Calculated properties

Ba2VInAl2S8 (space group P-42m, no. 111), constrained to the Sr2VInAl2S8 lattice by HSE06 => net magnetic moment μ 0.14 Bohr magnetons per atom